Task: estimate the r²SCAN+rVV10 result for Si(OEt)4 adsorbed on α-quartz SiO2(0001) with 9.7 geminal silanols per nm² (molecularly adsorbed at 0.70 per nm²) (remark: this method missed its lab check).
Answer: adsorbate binding energy Eb (more negative = stronger binding) -0.89 eV

Q: What does LAK on r²SCAN geometries give for an O atom (bonded to 2 In and 1 Ga at 1.83 to 2.18 Å) in amorphous InGaZnO_x (In/Ga/Zn molar ratio 4/2/3) (pristine, quenched model 2) (remark: such values missed their lab check; a learned potential made the glass; the sign means little, as η is near 1)?
A: The nuclear quadrupole coupling constant C_Q of ¹⁷O is -5.04 MHz.

Task: estimate the ωB97M-V/SMD//B3LYP-D4 with no outer waters result for the reaction [Ti(OH)4(H2O)2] + C4H7NO4 ⇌ [Ti(C4H5NO4)(OH)2(H2O)] + 3 H2O in aqueous solution (ligand, in any protonation state: iminodiacetate) (remark: not checked against measurements, and ωB97M-V/SMD's mean absolute error on binding constants is 8.1 log units).
Answer: log Keq at 25 °C 14.8 and standard free energy of reaction (ΔG°_r, 25 °C) -84.6 kJ/mol

Q: What does r²SCAN on HSE06 geometries give for a tungsten-on-hafnium substitution in m-HfO2 (charge +1, spin 1/2, about C1 symmetry, nucleus: Hf with 7 O at 2.04 to 2.23 Å, 3.42 Å from the atom with the most spin)?
A: The integrated spin magnetization in the atom's Voronoi volume is 0.007 electrons.

Q: What does r²SCAN give for 4H-SiC:Bi (P63mc, [Bi] = 1.3×10²¹ cm⁻³, 2.78% of C sites) (periodic array of neutral dopants, site beside 4 Si (hexagonal), at the undoped r2SCAN lattice, site symmetry 3m) (remark: the same calculation in HSE06 missed its lab check; another form is close in energy, and other methods may prefer it)?
A: The Δm*_opt/m*_opt due to SOC (rigid-band undoped host, same electron count) is 0.0 %.

Q: What does PBEsol give for tetragonal (P42/nmc) HfO2 with Bi on 6.25% of the cation sites and compensating vacancies on 1.56% of the O sites (stress-free, one quasi-random Hf30Bi2O63 cell) (remark: not checked against measurements; the tetragonal cell is distorted, and is tetragonal only on average)?
A: The smallest pseudocubic lattice constant is 5.090 Å, the middle pseudocubic lattice parameter is 5.099 Å and the longest pseudocubic lattice constant is 5.163 Å.

Task: estimate the PBEsol result for diffusion of the interstitial N along the (211) twin boundary in θ-CuAl2 (remark: not checked against measurements).
Answer: E_seg relative to the same defect in bulk CuAl2 (negative = bound) -0.24 eV

Task: estimate the ωB97M-V//ωB97X-D3(BJ) result for IrO2Br⁺ → Br⁺ + IrO2 in the gas phase (remark: not checked against measurements).
Answer: dissociation energy at 0 K 4.23 eV

Task: estimate the DD-PBE0 on r²SCAN geometries result for Ca_i in amorphous AlN (mean of per-cell minimum-energy sites) (remark: not checked against measurements; a learned potential made the glass; a charge between them is left out, as it didn't stay on the guest).
Answer: transition level ε(2+/0) measured from the VBM 2.52 eV

Task: estimate the detailed balance with unit sticking on optB88-vdW//rev-vdW-DF2 result for CH4 adsorbed on Ni/Si-terminated NiSi(111) (remark: the same calculation in rev-vdW-DF2 missed its lab check on binding energies).
Answer: log10 of the desorption rate constant in s⁻¹ at 200 °C 10.7, log10 of the desorption rate constant in s⁻¹ at 300 °C 10.9 and log10 of the desorption rate constant in s⁻¹ at 400 °C 11.0

Q: What does rev-vdW-DF2 give for Ru(C2H5)* + O* -> Ru(C2H4)* + OH* on Ru (0001)?
A: The C-H bond length in the transition state (breaking bond) is 1.54 Å, the H···O distance in the TS geometry (bond making) is 1.25 Å, the ν_imag of the transition state (magnitude, slab frozen) is 1330 cm^-1, the net charge on the adsorbate at the saddle point (Bader partitioning) is -0.60 e and the zero-point energy correction to the forward activation energy is -0.14 eV.

Q: What does r²SCAN give for NaLuPd6O8 (Pm-3, no. 200) (relaxed using the r2SCAN functional) (remark: it has a gap, or nearly one, in some functional, so may be no metal)?
A: The product of bulk resistivity and electron mean free path, ρ₀λ, for constant mean free path is 88.5 ×10⁻¹⁶ Ω m².

Task: estimate the PBEsol ΔSCF on r²SCAN+rVV10 geometries result for an N atom (bonded to 2 C and Si, and to Si of the surface) of intact adsorbed SiMe3(NMe2) on beta-Si3N4 (0001) (clean surface) (surface coverage 0.67 nm⁻²) (remark: its lab check passed, but had no case like this; the surface is metastable, as it has a lower form; at best metastable, as a reacted form is lower).
Answer: nitrogen 1s ionisation energy referred to the adsorbate-free surface's vacuum level after calibration against a single measured line 405.86 eV and nitrogen 1s core-electron binding energy shift (ΔCEBE) from the same level in the substrate 3.05 eV

Task: estimate the rev-vdW-DF2 result for GaCl3 on an initially clean (111) surface of CoSi2, topmost layers Si-Co-Si (molecularly adsorbed at 0.91 per nm²) (remark: partly dissociated, with a bond stretched by over 18%; at best metastable, as a reacted form is lower in r2SCAN+rVV10).
Answer: shortest Ga-Co bond length between adsorbate and surface 2.31 Å

Q: What does harmonic transition-state theory on optB88-vdW//rev-vdW-DF2 give for the reaction SiHF* → SiH* + F* on Si-terminated Mo5Si3(110) (remark: the same calculation in rev-vdW-DF2 missed its lab check on barriers)?
A: The base-10 logarithm of the forward reaction rate constant in s⁻¹ at 200 °C is 3.6, the base-10 logarithm of the forward reaction rate constant in s⁻¹ at 300 °C is 5.1, the base-10 logarithm of the forward reaction rate constant in s⁻¹ at 400 °C is 6.2 and the log10 of the reverse rate constant in s⁻¹ at 300 °C, per site at unit coverages is 8.2.

Task: estimate the r²SCAN+rVV10 result for a free-standing (0001) film of 6 cation layers cut from wurtzite (P63mc) GaN (2×2 cell, with 3 × (NH2⁻ added on the positive face and H⁺ added on the negative face) per 35 Å² cell) (remark: the same calculation in HSE06 missed its lab check; sensitive to the arrangement of H; the k-mesh can miss a band edge).
Answer: IE from the bulk valence band edge (P⁺ face) 5.69 eV and ionisation energy I from bulk Ev at the surface with negative bound charge 4.27 eV